Computed values

Task: estimate the HSE06 on r²SCAN geometries result for an O atom (bonded to 1 In and 2 Ga; 3.36 Å from the defect) at interstitial H (charge -1; as a hydroxyl; nearest metals Ga at 2.3 Å, In at 2.6 Å, Zn at 3.0 Å, Ga at 3.1 Å and In at 3.1 Å) in amorphous InGaZnO4 of low density (4.75 g/cm³) (remark: such values missed their lab check; a learned potential made the glass; metals trap two of the electrons, and in HSE06 such forms are almost never as stable as charge +1).
Answer: C_Q (e²qQ/h) of ¹⁷O 5.56 MHz